First-principles data

tetragonal NaPd₃ (I4/mmm, No. 139) (+3% (001) biaxial strain, out-of-plane dimension fixed) was studied in LDA, where its density of states within about 0.2 eV of the Fermi level equals 1.262 states/eV per atom and its mean Fermi velocity equals 1.902 10⁵ m/s.
Within LDA, rhombohedral ordered Mg₀.₅Zn₀.₅O (R3m, No. 160) (under biaxial strain of -1.2% in the (0001) plane) (remark: doubtful) is found to have a hole mass (harmonic mean over directions) of 0.767 m_e.